DFT results

GGA-PBE run on SnSi5C6 in P3m1, trigonal finished: theoretical energy band gap = 0.74 eV
PBE+U run on Mn7Hg3Sr2O14 in C2/m, monoclinic finished: atomic volume = 14.0 Å^3/atom
LAK run on LaYH6O6 in P-6, on the lattice of YInH6O6 finished: theoretical minimum direct band gap = 4.468 eV
r²SCAN run on Sn4Se3S in Pm-3m, cubic finished: polycrystalline shear modulus in the Voigt-Reuss-Hill approximation = 31.34 GPa, Young's modulus (Voigt–Reuss–Hill average) = 79.36 GPa, elastic stiffness coefficient c11 = 139.0 GPa, elastic stiffness coefficient c12 = 15.27 GPa, elastic stiffness coefficient c44 = 19.14 GPa, Poisson's ratio (Voigt–Reuss–Hill average) = 0.266
r²SCAN run on RuHfSr2O6 in P4/mmm, tetragonal (remark: doubtful) finished: magnetic moment per atom = 0.21 μB/atom
DFT-LDA run on VTa3O10 in Pm, monoclinic, fixed Ta3NbO10 cell finished: electron band mass = 1.99 m_e
PET-OMAD-S (machine-learned potential) run on SnPbC2 in P-4m2, tetragonal finished: atomic volume = 17.0 Å^3/atom
DFT-LDA run on Ba2PSbTe6 in Fm-3m, cubic finished: atomic volume = 33.2 Å^3/atom